## monoclinic In3AlN2P2 (Cm), keeping the In3AlN2As2 lattice
r²SCAN results
average distance from each atom to its closest neighbor: 2.222 Å
mean bond length between the P site and its 4 nearest neighbours: 2.486 Å

## InCrO2 (C2/m), -1.5% biaxial strain in the (010) plane
r²SCAN results
a: 5.073 Å
lattice constant b: 3.029 Å
c-axis lattice parameter: 6.654 Å
crystal density: 6.670 g/cm³
average distance from each atom to its closest neighbor: 2.042 Å
minimum first-shell distance around In: 2.216 Å

## rhombohedral Bi8Te3 (R-3m)
r2SCAN+D3(BJ) results
E_form: -0.12 eV per atom

## orthorhombic Cr2ZrTi2CO4 (Imm2)
r²SCAN results
remark: doubtful
E_form: -1.89 eV per atom

## hexagonal RbKNaBi (P6_3mc)
PET-MAD-S 1.6 (machine-learned potential) results
E_form: -0.53 eV per atom

## Mg2Ti2Ir2InAl (P-4m2), +1% biaxial strain in the (001) plane, other dimensions held
G0W0+BSE results
median optical transition energy: 2.594 eV

## triclinic C18H4F4N4O4 (P-1)
r2SCAN+D3(BJ) results
remark: doubtful
electron band mass: 4.08 m0

## tetragonal NpIr2Si2 (P4/nmm), +2.25% strain applied along the [001] axis
PET-OMat-S (machine-learned potential) results
remark: not the ground state
atomic volume: 17.0 Å^3/atom

## cubic CsLi3Ta4S12 (Im-3)
GGA-PBEsol results
atomic volume: 19.4 Å^3/atom

## tetragonal Hf4Fe3Ir (P4/mmm)
GGA-PBEsol results
θD from elastic constants: 280.4 K

## ZnCoO2 (Pmmm)
PET-OMat-S (machine-learned potential) results
remark: doubtful
Hill-averaged shear modulus GH: 62.63 GPa
Young's modulus (Voigt–Reuss–Hill average): 166.6 GPa
max. Γ phonon freq. (computed cell): 490.0 cm-1
Poisson's ratio (Voigt–Reuss–Hill average): 0.330
polycrystalline longitudinal sound velocity: 6.181 km/s
S-wave velocity of the polycrystalline material: 3.117 km/s

## monoclinic Na2SiSe3 (P2_1/c), keeping the Ag2SiSe3 lattice
HSEsol results
calculated E_gap: 3.15 eV